Calculated properties

crystal & system & functional & remark & stable charge state with the Fermi level at the VBM of orthorhombic Hf$_{0.5}$Zr$_{0.5}$O$_{2}$ [e] & most stable charge state for E$_{F}$ at the conduction band minimum of orthorhombic Hf$_{0.5}$Zr$_{0.5}$O$_{2}$ [e] \\
\hline
oxygen-vacancy–fluorine complex near the interface of o-Hf$_{0.5}$Zr$_{0.5}$O$_{2}$(100) grown on a-SiO$_{2}$ & d$_{int}$ = 5.7 Å (in a-SiO$_{2}$, from interface #1) & HISS & one site in one model; shallow levels aren't counted & 1 & -1 \\